Simulation summary

According to r²SCAN+DMFT at 600 K with a fixed double counting, YMn₂Si₂ (yttrium manganese silicide) (space group I4/mmm) (double counting: fixed, bands: r2scan, kelvin: 600) has a magnetic ions' share of the states at the poorer edge of the gap by DMFT, taken as 0 if there is no gap or a wide band sets it of 0.00 %.